Calculated properties

ordered Zr0.25Ti0.75N (#221), lead atom occupying a zirconium lattice site, sublattice concentration 1/4; PET-OMat-S (machine-learned potential); substitution energy E_sub 8.8 eV
Si4CGe3 (#6), sulfur atom occupying a carbon lattice site (site 2 of 2), sublattice concentration 1/4; MACE-MPA-0 (machine-learned potential); substitution energy E_sub -1.6 eV
carbon (C) (#206), substitutional boron, sublattice concentration 1/32; r2SCAN; substitution energy E_sub 1.5 eV
ScYN2 (#123), carbon atom occupying a nitrogen lattice site (next to 4 Sc and 2 Y), sublattice concentration 1/16; PBE (remark: doubtful: it includes the strain energy of another functional's geometry); substitution energy E_sub 3.5 eV
Ni4CoRu3 (#10), copper atom occupying a nickel lattice site (next to 4 Ni and 8 Ru), sublattice concentration 1/16; r2SCAN (remark: doubtful: it includes the strain energy of another functional's geometry); substitution energy E_sub 0.4 eV
Ga2InAs2Sb (#8), zinc atom occupying a gallium lattice site, 1 in every 10, with -1% equibiaxial strain parallel to (001) in the ordered crystal's frame; MACE-MPA-0 (machine-learned potential); substitution energy E_sub 0.0 eV
RhTe2 (Pa-3), As substituting for Te, 1 in 16; LDA (remark: doubtful: it includes the strain energy of another functional's geometry); substitution energy E_sub 0.0 eV
Nb2BiSbS4 (#164), chlorine atom occupying a sulfur lattice site (site 2 of 2), sublattice concentration 1/16; SevenNet-l3i5 (machine-learned potential); substitution energy E_sub 0.2 eV
2H-tantalum(IV) sulfide, bismuth atom occupying a sulfur lattice site, sublattice concentration 1/16; MACE-MPA-0 (machine-learned potential) (remark: doubtful: it includes the strain energy of another functional's geometry); substitution energy E_sub 1.2 eV
ordered AgGaTe0.5Se1.5 (#42), lead atom occupying a gallium lattice site, sublattice concentration 1/8; r²SCAN+rVV10; substitution energy E_sub 1.1 eV
AlTi4C2As (#187), silicon atom occupying an aluminum lattice site, sublattice concentration 1/4; PBEsol; substitution energy E_sub -0.5 eV
Ge2Si (I-4m2), Sn substituting for Ge (next to 4 Ge), 1 in 20; LDA; substitution energy E_sub 0.3 eV
ordered Si0.875Ge0.125 (#8), indium atom occupying a germanium lattice site, sublattice concentration 1/4; PBE; substitution energy E_sub 1.2 eV
ordered Ta0.25Nb0.75N (#8), phosphorus atom occupying a nitrogen lattice site (next to 6 Nb), sublattice concentration 1/12; r2SCAN; substitution energy E_sub 2.8 eV
LiHg3 (P63/mmc), Cd substituting for Li, under +1.2% of biaxial strain in the (0001) plane, 1 in 6; AM05 (remark: doubtful: it includes the strain energy of another functional's geometry); substitution energy E_sub 1.5 eV
SnSi3Ge4 (P-43m), Al substituting for Sn, 1 in 4; r²SCAN+rVV10 (remark: doubtful); substitution energy E_sub 0.0 eV